Q: What does r2SCAN+rVV10 give for a surface Ru atom (bonded to O and 9 Ru, and to W of the adsorbate; 1.2 Å below the adsorbate-free surface's top heavy atom) beside reacted WOCl4 (split into Cl3OW (on O and Ru) and Cl (on Ru)) on 0.25 ML O(hcp)/Ru(0001)-(2×2) (adsorbed at a surface density of 0.99 × 10¹⁴ per cm²) (remark: other products may be lower)?
A: The ruthenium–oxygen bond length is 2.01 Å, the length of the shortest ruthenium–ruthenium bond is 2.55 Å, the largest bond length d(Ru–Ru) is 2.88 Å and the d(Ru–W_ads) is 2.49 Å.